Simulation summary

At the r2SCAN+rVV10 level, the yttrium indium telluride Y₅InTe₄ (space group I4/m) (remark: 83% if the elements aren't told apart) shows a surface area fraction of the dominant form on the equilibrium crystal shape of 49 %.
According to r²SCAN, Hf4BN3 (space group C2/m) (remark: 95% if the elements aren't told apart) has a surface area fraction of the dominant form on the equilibrium crystal shape of 63 %.
According to r2SCAN+rVV10, La₅Te₄I (space group I4/m) (remark: 72% if the elements aren't told apart) has a surface area fraction of the dominant form on the equilibrium crystal shape of 41 %.
At the r2SCAN+rVV10 level, PbY4Te3 (space group I4/mmm) (remark: 93% if the elements aren't told apart) shows a surface area fraction of the dominant form on the equilibrium crystal shape of 61 %.
At the r²SCAN level, the scandium zirconium nitride ScZr₄N₅ (space group I4/m) (remark: 100% if the elements aren't told apart) shows a surface area fraction of the dominant form on the equilibrium crystal shape of 67 %.
According to r²SCAN, TiMoN2 (space group Pmmn) (remark: 65% if the elements aren't told apart) has a surface area fraction of the dominant form on the equilibrium crystal shape of 53 %.
According to r²SCAN, Hf₅MnZn₄ intermetallic (space group P4/mmm) (remark: 59% if the elements aren't told apart) has a surface area fraction of the dominant form on the equilibrium crystal shape of 38 %.
At the r²SCAN level, YTh₄ intermetallic (space group Immm) (remark: 55% if the elements aren't told apart) shows a surface area fraction of the dominant form on the equilibrium crystal shape of 31 %.